Computed values

rhombohedral LuSc3GaN5 (R3m) by r2SCAN → effective mass of electrons 0.33 mₑ
triclinic PbB2ZrS3O3 (P1) by LDA → effective mass of electrons 0.98 mₑ
HfRuI6 (P-31m) by HLE16 (remark: doubtful) → effective mass of electrons 2.09 mₑ
monoclinic Ca4Zn2SbAsBi2 (Cm) by optB88-vdW (remark: doubtful: the gap is so narrow that the bands may be inverted) → effective mass of electrons 0.32 mₑ
tetragonal SnSi9 (I-4) by MS1 (remark: doubtful) → effective mass of electrons 0.27 mₑ
rhombohedral CdBe4S4Se (R3m) by PBEsol (remark: doubtful) → effective mass of electrons 0.47 mₑ
K2TiBr4Cl2 (I4/mmm) by r2SCAN (remark: doubtful) → effective mass of electrons 2.04 mₑ
monoclinic SiGe9 (Cm) by HSE06 (remark: doubtful) → effective mass of electrons 0.13 mₑ
orthorhombic In3P2As (Imm2) by LDA (remark: doubtful: the gap is so narrow that the bands may be inverted) → effective mass of electrons 0.02 mₑ
rhombohedral Mg3BeS4 (R-3m) by LDA → effective mass of electrons 0.37 mₑ
rhombohedral InSiP (R3m) by EV93 → effective mass of electrons 0.20 mₑ
Ti4Ni3PtGe4 (P-43m) by LDA → effective mass of electrons 0.76 mₑ
cubic Sr2AuP (Fm-3m) by WC → effective mass of electrons 0.14 mₑ
tetragonal Mg2BeZnSe4 (I-42m) by LDA → effective mass of electrons 0.18 mₑ
monoclinic Rb3GaP2O8 (C2/m) by LDA → effective mass of electrons 0.51 mₑ
orthorhombic LiInSeS (I212121) by PBEsol → effective mass of electrons 0.24 mₑ
monoclinic ZnCdAl2As2O2 (P21) by optPBE-vdW → effective mass of electrons 0.10 mₑ
monoclinic HfZrPt2S8 (C2/m) by r2SCAN (remark: doubtful) → effective mass of electrons 0.58 mₑ
tetragonal CaGaAlS4 (P4/nbm) by BLYP → effective mass of electrons 0.39 mₑ
tetragonal BeHgGe2P4 (I-4) by HISS → effective mass of electrons 0.39 mₑ
RbKZn2As2 (P-3m1) by WC → effective mass of electrons 0.04 mₑ
orthorhombic Rb2AuBi (Cmcm) by TASK → effective mass of electrons 0.55 mₑ
orthorhombic MgZnGeO4 (Cmc21) by LDA → effective mass of electrons 0.27 mₑ
monoclinic CsRbH2S2 (Pm) by r2SCAN+SOC → effective mass of electrons 0.41 mₑ